Compound	Space group	System	measured	Functional	Remark	Result
α-quartz SiO2	P3221	-	band gap 9.0 eV (quartz, approximate)	M06	-	computed band gap 8.32 eV
ZrTa$_{2}$Rh$_{9}$	P$\bar{3}$m1	-1% uniaxial strain along [11-20]	-	HSE03	-	density of states within about 0.4 eV of the Fermi level 0.452 states/eV per atom; energy relative to the unstrained cell 1.971 meV/atom; uniaxial stress, positive in tension -4.393 GPa
Sn$_{2}$PbSi$_{5}$	P$\bar{4}$2m	on the lattice of Sn2GeSi5	-	SevenNet-0 (machine-learned potential)	-	lowest optical phonon at the zone centre (negative if imaginary) 41.68 cm⁻¹
RuCoNiAl3	P4mm	-	-	HSE06	-	volume 12.1 Å³ per atom
Pt$_{2}$Si$_{2}$S$_{5}$O	Cm	-	-	r2SCAN+rVV10	-	mean electron effective mass 0.51 electron masses
Rh3Sn	I4/mmm	-3% biaxial strain in the (100) plane	-	r2SCAN	-	density of states within about 0.2 eV of the Fermi level 1.290 states/eV per atom; mean Fermi velocity 2.097 10⁵ m/s; energy relative to the unstrained cell 28.82 meV/atom; mean in-plane stress, positive in tension -10.74 GPa
Sc$_{2}$InN$_{3}$	C2/m	-	-	r2SCAN	-	mean distance from the In site to its 6 nearest neighbours 2.310 Å
MgCd$_{5}$Te$_{6}$	R3	-	-	SevenNet-l3i5+D3(BJ) (machine-learned potential)	-	volume 34.5 Å³ per atom
CuIrS$_{2}$	R$\bar{3}$m	-	-	PBEsol	without LO-TO splitting	highest zone-center phonon frequency 450 cm⁻¹
Cd2Zn3S2Se3	Imm2	-2.25% uniaxial strain along [010]	-	r2SCAN	-	lowest optical phonon at the zone centre (negative if imaginary) 32.44 cm⁻¹; mean electronic relative permittivity 6.142; long-wavelength refractive index (mean over directions) 2.478
Zr3GaN	Cmcm	-	-	HSE06	-	volume 17.0 Å³ per atom
HfNbCS	P$\bar{6}$m2	-	-	HSE06	-	computed band gap 0.00 eV